Calculated properties

oxidative attack of H2O2 on the Si–Si bond of SiH2(OH)–SiH(SiH3)2 (a cluster representing silicon) in water, explicit solvation by 3 extra waters, 1 molar etchant, oxidation in more than one elementary step | PBE0-D3(BJ)/SMD//B3LYP-D4 (remark: this method missed its lab check; the change with temperature is unreliable) | log10 of the Eyring rate per bond in s⁻¹ (80 °C, 1 mol/L of etchant): 0.2
a-In-Zn-O (cation ratio In:Zn = 1:1), O atom (of a hydroxyl; neighbours In at 2.15 Å (which has 6 O), In at 2.18 Å (6 O), In at 2.54 Å (6 O); H at 0.993 Å; 0.99 Å from the defect) at interstitial H (charge +1; as a hydroxyl; nearest metals In at 2.6 Å, Zn at 2.6 Å, In at 2.7 Å, In at 2.9 Å and In at 3.0 Å), spectral broadening 1 eV, measured ZnO peak used as the energy calibration standard | r2SCAN with half a core hole (remark: such values missed their lab check; a learned potential made the glass; includes a lasting rearrangement of the glass) | onset of the O K-edge absorption (where the cross-section reaches 0.25 Mb): 533.08 eV | centroid of the O K-edge absorption (over 528 to 548 eV): 540.19 eV | peak energy of the O K-edge absorption (1st of 4 peaks): 534.5 eV | peak energy of the O K-edge absorption (2nd of 4 peaks): 537.8 eV | peak energy of the O K-edge absorption (3rd of 4 peaks): 539.8 eV | peak energy of the O K-edge absorption (4th of 4 peaks): 542.6 eV
TiSi2 (Fddd), free-standing 1.98 nm thick (111) film, with a the shortest axis and c the longest, 32 atomic layers, both faces Si-terminated and cut 0.28 Å above the next Si layer, 300 K, current along [1-10] | RPBE on rescaled r2SCAN geometries (remark: not checked against measurements; partly reconstructed from the ideal cut) | ballistic conductance per width: 11.2 G₀/nm | ballistic conductance per cross-sectional area: 0.433 ×10¹⁵ S/m² | ratio to the bulk's ballistic conductance per area: 0.707 | ratio to the bulk's conductivity (at the same constant relaxation time): 0.381
fluorite CaF2, H_i-F_i pair, lowest-energy configuration for each charge state | r2SCAN meta-GGA (remark: the supercell may bias an open shell's anisotropy; not checked against measurements) | slope of the formation energy with tensile biaxial strain in the (001) plane (charge +1, Fermi level at the valence band top, minimum over orientations): -126 meV/% | slope of the formation energy with tensile biaxial strain in the (001) plane (charge +1, Fermi level at the valence band top, maximum over orientations): -101 meV/% | slope of the formation energy with tensile strain under uniaxial stress along [110] (charge +1, Fermi level at the valence band top, minimum over orientations): -74 meV/% | slope of the formation energy with tensile strain under uniaxial stress along [110] (charge +1, Fermi level at the valence band top, maximum over orientations): 8 meV/%
reaction MoBr2* + H* → MoBr* + HBr* on Si-terminated Mo3Si(110) | r2SCAN+rVV10//rev-vdW-DF2 (remark: this method puts whole depositions too far uphill) | reaction energy (each species adsorbed separately): 1.35 eV
wurtzite AlN, Zn_Al center, q = -1 | r2SCAN meta-GGA (remark: such values missed their lab check, which had only other elements) | initial-state Al 2p binding-energy shift from the perfect crystal (mean over 12 atoms 3.1 Å from the defect's centre): -0.61 eV
OH-terminated amorphous InGaZnO4 (6.9 OH nm⁻²), Zn atom (in HOZn; bonded to O, and to 3 O of the surface) of the adsorbed product of the step O-ZnEt* + H2O → O-Zn(OH)* + C2H6 (earlier: ZnEt2 binds at O-H and loses Et as C2H6), at a coverage of 0.86/nm² | r2SCAN+rVV10 (remark: one small patch, and a learned potential made the glass; the surface is metastable, as it has a lower form; the product may have lower forms) | bond length Zn-O: 1.91 Å | shortest bond length Zn-O (to the surface): 1.89 Å | longest bond length Zn-O (to the surface): 2.13 Å | height above the adsorbate-free surface's top heavy atom: -0.3 Å
amorphous ZrSiO4 network, reaction Si-O + H2O → Si-OH + H-O of one molecule with one Si-O bond, local environment of one typical 1.67 Å bond: 4 O around the attacked Si, 1 Si and 2 Zr around the leaving O, whose remaining bonds make 126° and 129° with that bond | PBE0-D3(BJ) on r2SCAN+rVV10 geometries (remark: a learned potential made the glass; the attacked bond doesn't fully break) | computed gap of the cell at Γ (at the transition state): 6.15 eV | computed gap of the cell at Γ (in the product): 6.14 eV